Computed values

At the G0W0 from r2SCAN (with r2SCAN's spin-orbit coupling added) level, ordered Mg₀.₂Zn₀.₈Cl₂ (R3̄m) shows a calculated spin-orbit-corrected G0W0 minimum direct gap of 6.93 eV and a lowest direct bandgap relative to the fundamental bandgap (one-shot GW with spin-orbit interaction) of 0.02 eV.

According to r2SCAN+rVV10, NaThIr (Cmcm) has a mass per unit volume of 8.89 g/cm³, a cohesive energy of 5.50 eV/atom and a total density of states (TDOS) at E_F of 0.692 per eV per atom.

According to r2SCAN, LaNi₄Cd (Pmma) has a formation energy per atom of -0.21 eV/atom.

According to r2SCAN+rVV10, LaPd3S4 (Pm-3n) has a formation energy per atom of -1.13 eV/atom.

According to PBEsol, MoSe2: monolayer MoSe2 with 1 Mo, 1 Ti and 1 H added, structure 77c63f has an E_rel (start = 0) of 0.74 eV.

According to PBEsol, LuPdAu₂ (P4/mmm) has a mass per unit volume of 15.72 g/cm³ and a total density of states (TDOS) at E_F of 0.53 per eV per atom.

At the r2SCAN level, HfCuGe₂ (P4/nmm) shows a formation energy per atom of -0.42 eV/atom.

According to HSE06+D3, Zn2P2SeS5 (C2/m) has a formation energy per atom of -0.51 eV/atom.

According to r2SCAN+rVV10, TaAs (I4₁md) has a mass per unit volume of 12.35 g/cm³, an energy relative to the most stable decomposition products of -65 meV per atom, a cohesive energy of 6.32 eV/atom and a total density of states (TDOS) at E_F of 0.04 per eV per atom.

According to HSE06, with the vacuum from r2SCAN+rVV10, half-Heusler ZrRhBi(110) has an ionisation potential at the HSE06 level of 4.22 eV and an electron affinity (EA) from the HSE06 hybrid functional of 2.86 eV.

At the r2SCAN level, SmPd4In3 (Im-3m) shows a mass per unit volume of 10.15 g/cm³, an energy relative to the most stable decomposition products of 116 meV per atom and a total density of states (TDOS) at E_F of 0.51 per eV per atom.

At the r2SCAN level, ordered Sr₀.₅Ca₀.₅Pd(110) (Fm3̄m) shows a surface energy of 0.65 J m⁻².

At the r2SCAN level, Na₅(N₃)Cl₄ (R3̄m) shows a volume per atom of 19.8 A^3/atom.

According to learned potential, on a structure that it relaxed and DFT didn't, the (001) surface of W2MoReC4 (Pmm2) has a N adsorption energy from a machine-learned potential (geometry optimized with that potential, not DFT) of -0.40 eV.

According to HSE06, K₂Sn₂O₃ (I2₁3) has a calculated energy band gap of 1.85 eV.

At the r2SCAN+rVV10 level, ZrGeTe₃ (R3̄) shows a calculated energy band gap of 0.00 eV.